formula & space group & case & functional & remark & result \\
\hline
TaMoN (tantalum molybdenum nitride) & P4/nmm & $\mathrm{Li_{Mo}}$ center, 1 of 8 replaced & MS-PBEl & - & density of states within about 0.4 eV of the Fermi level 0.343 states/eV per atom \\
rocksalt titanium(IV) carbide & - & $\mathrm{Re_{Ti}}$ center, 1 of 16 replaced & hybrid DFT (HSE06) & - & density of states within about 0.4 eV of the Fermi level 0.207 states/eV per atom \\
Y2Ir3Ga & R-3m & neutral Y vacancy, 24-atom cell & r2SCAN+D3(BJ)-ATM & doubtful: the average over energy may be far from the value at the Fermi level itself, and can even change the other way & density of states within about 0.4 eV of the Fermi level 0.621 states/eV per atom \\
Na$_2$CoSe$_2$ (sodium cobalt selenide) & Ibam & - & DFT (r2SCAN) & not the ground state & density of states within about 0.4 eV of the Fermi level 0.129 states/eV per atom; spin polarisation near the Fermi level -63.77 %; largest spin moment on one atom 2.412 μB \\
Y$_2$OsNiSi$_2$Ge$_2$ & Pm & - & vdW-DF-cx & - & density of states within about 0.4 eV of the Fermi level 0.497 states/eV per atom \\
La2Rh4AgAs3 & P-4m2 & neutral Rh vacancy (site 1 of 3), 30-atom cell & SCAN+rVV10 & - & density of states within about 0.4 eV of the Fermi level 0.497 states/eV per atom \\
Ba$_2$Ag$_4$Sn$_3$Ge (barium silver tin germanide) & P$\bar{4}$m2 & - & BEEF-vdW & - & density of states within about 0.4 eV of the Fermi level 0.492 states/eV per atom \\
YPt$_2$Ge (yttrium platinum germanide) & Pnma & - & MS-PBEl & - & density of states within about 0.4 eV of the Fermi level 0.358 states/eV per atom \\
alpha-Ti$_3$C$_2$Si & - & $\mathrm{Hf_{Ti}}$ center (3-fold site), 1 of 24 replaced & DFT (PBEsol) & - & density of states within about 0.4 eV of the Fermi level 0.298 states/eV per atom \\
HfSnS2Te2 & P-3m1 & neutral H interstitial, 24-atom cell & HSEsol & - & density of states within about 0.4 eV of the Fermi level 0.179 states/eV per atom \\
tantalum disulphide & R$\bar{3}$m & $\mathrm{Ge_{S}}$ center (site 1 of 2), 25% Ge doping & HISS & - & density of states within about 0.4 eV of the Fermi level 0.356 states/eV per atom \\
orthorhombic copper germanium selenide & - & $\mathrm{Br_{Se}}$ center (next to 2 Cu and 2 Ge), 1 of 15 replaced & DFT (PBEsol) & doubtful: it relaxed to a cell whose proportions differ from the given one's by over 8% & density of states within about 0.4 eV of the Fermi level 0.263 states/eV per atom \\
Mo-Cu-Al compound MoCuAl$_4$ & P4/mmm & vanadium incorporated on the molybdenum sublattice, 1 of 4 replaced & DFT (r2SCAN) & - & density of states within about 0.4 eV of the Fermi level 0.480 states/eV per atom; spin polarisation near the Fermi level 4.40 %; largest spin moment on one atom 2.063 μB \\
Pt5AuZn2 & Pbam & neutral Zn-on-Pt antisite (site 3 of 3), 32-atom cell & DFT (PBEsol) & - & density of states within about 0.4 eV of the Fermi level 0.680 states/eV per atom \\
Ba$_2$CoPtO$_6$ (barium cobalt platinum oxide) & I4/mmm & $\mathrm{Pd_{Pt}}$ center, 1 of 4 replaced & DFT (r2SCAN) & not the ground state; doubtful: the run may have ended in a false, metastable or unconverged electronic or spin state & density of states within about 0.4 eV of the Fermi level 0.427 states/eV per atom; spin polarisation near the Fermi level -80.88 %; net spin moment of the cell 20 μB; largest spin moment on one atom 2.940 μB \\
Pu-Rh compound PuRh$_3$ & Pm$\bar{3}$m & $\mathrm{Sn_{Rh}}$ center, 1 of 24 replaced & PBEsol+SOC & - & density of states within about 0.4 eV of the Fermi level 1.871 states/eV per atom; net spin moment of the cell 23.93 μB; largest spin moment on one atom 3.723 μB; largest orbital moment on one atom, in size 2.830 μB \\